Computed values

r2SCAN run on C15 LaIr2 finished: average net Bader charge per La atom = 1.49 e, average net Bader charge per Ir atom = -0.74 e
r2SCAN run on YAu3Al3 in P21/m, no. 11 finished: average net Bader charge per Y atom = 1.73 e, average net Bader charge per Au atom = -2.25 e, average net Bader charge per Al atom = 1.67 e
r2SCAN run on Rb3InV2O8 in P-3m1, no. 164 finished: average net Bader charge per Rb atom = 0.87 e, average net Bader charge per In atom = 2.07 e, average net Bader charge per V atom = 2.23 e, average net Bader charge per O atom = -1.14 e
r²SCAN+U run on Nb3V(PO4)6 in P1 finished: average net Bader charge per Nb atom = 3.03 e, average net Bader charge per V atom = 2.14 e, average net Bader charge per P atom = 3.92 e, average net Bader charge per O atom = -1.45 e
r²SCAN+rVV10 run on La2NiSb2 in P63/mmc, no. 194 finished: average net Bader charge per La atom = 1.56 e, average net Bader charge per Ni atom = -0.50 e, average net Bader charge per Sb atom = -1.31 e
r2SCAN run on LaCuZn in Pnma, no. 62 finished: average net Bader charge per La atom = 1.30 e, average net Bader charge per Cu atom = -0.79 e, average net Bader charge per Zn atom = -0.51 e
r2SCAN run on Zr2CoIr2CuAl2 in P-4m2, no. 115 finished: average net Bader charge per Zr atom = 1.66 e, average net Bader charge per Co atom = -0.55 e, average net Bader charge per Ir atom = -2.75 e, average net Bader charge per Cu atom = -0.54 e, average net Bader charge per Al atom = 1.64 e
r²SCAN+U run on Cs2LiMoF6 in Fm-3m, no. 225 finished: average net Bader charge per Cs atom = 0.91 e, average net Bader charge per Li atom = 0.94 e, average net Bader charge per Mo atom = 2.14 e, average net Bader charge per F atom = -0.82 e
r²SCAN+U+rVV10 run on TlCr2Br6 in P-31m, no. 162 finished: average net Bader charge per Tl atom = 0.72 e, average net Bader charge per Cr atom = 1.40 e, average net Bader charge per Br atom = -0.59 e
r²SCAN+U run on MnAsO4·H2O in C2/c, no. 15 finished: average net Bader charge per Mn atom = 1.92 e, average net Bader charge per H atom = 0.65 e, average net Bader charge per As atom = 2.88 e, average net Bader charge per O atom = -1.22 e
r2SCAN run on ScRh6As4 in P-6m2, no. 187 finished: average net Bader charge per Sc atom = 1.68 e, average net Bader charge per Rh atom = -0.24 e, average net Bader charge per As atom = -0.06 e
r2SCAN run on Ba4Nb2O9 in P-3m1 finished: average net Bader charge per Ba atom = 1.59 e, average net Bader charge per Nb atom = 2.79 e, average net Bader charge per O atom = -1.32 e